crystal & case & method & remark & result \\
\hline
α-Al2O3(0001) (initially bare) after replacement of 0.7 O/nm² with 2 F per O & 1.37 nm² surface cell & r2SCAN+rVV10 & - & Q_Bader (mean) of added F bound to 1 Al -0.89 e; mean bonded F-Al interatomic distance, added F attached to 1 Al 1.650 Å \\
1L MoS2, oxygen-for-sulfur substitution, 8.6 atoms/nm² & 1.40 nm² surface cell & r2SCAN+rVV10 & - & Q_Bader (mean) of added O bound to 3 Mo -1.05 e; mean bonded O-Mo interatomic distance, added O attached to 3 Mo 2.117 Å \\
F adsorbed on clean InP(110), coverage 16.3 nm⁻² & 1.47 nm² surface cell & r2SCAN+rVV10 & a rebuilt layer, which a real surface needn't reach & Q_Bader (mean) of added F bound to 1 P -0.81 e; mean bonded F-P interatomic distance, added F attached to 1 P 1.563 Å \\
hydroxylated β-Ga2O3(010) surface (5.8 terminal OH nm⁻², 5.8 bridging OH nm⁻²) after substitution of Cl for 5.8 OH nm⁻² & 1.37 nm² surface cell & r2SCAN+rVV10 & - & Q_Bader (mean) of added Cl bound to 1 Ga -0.62 e; mean bonded Cl-Ga interatomic distance, added Cl attached to 1 Ga 2.232 Å \\
rearranged OH-terminated amorphous Ta2O5 after adsorption of 6.3 HF/nm² & 1.27 nm² surface cell & r2SCAN+rVV10 & a rebuilt layer, which a real surface needn't reach; one patch of a glass that a learned potential made & Q_Bader (mean) of added H bound to 1 O 0.64 e; mean bonded H-O interatomic distance, added H attached to 1 O 0.977 Å \\
Br/Ir(111) with 5.2 Br atoms nm⁻² adsorbed on the originally clean surface & 0.76 nm² surface cell & r2SCAN+rVV10 & - & average Bader partial charge on added Br in an fcc hollow with 3-fold Ir coordination -0.26 e; avg. Br-Ir bond length (fcc hollow, added Br bonded to 3 Ir) 2.635 Å \\
F/Cu(110) with 5.6 F atoms nm⁻² adsorbed on the originally clean surface & 0.72 nm² surface cell & r2SCAN+rVV10 & - & Q_Bader (mean) of added F bound to 2 Cu -0.68 e; mean bonded F-Cu interatomic distance, added F attached to 2 Cu 1.906 Å \\
hydroxylated anatase TiO2 (001) (4.7 terminal OH nm⁻²) loaded with 3.1 HCl nm⁻² & 1.28 nm² surface cell & r2SCAN+rVV10 & - & Q_Bader (mean) of added H bound to 1 O 0.62 e; mean bonded H-O interatomic distance, added H attached to 1 O 0.980 Å \\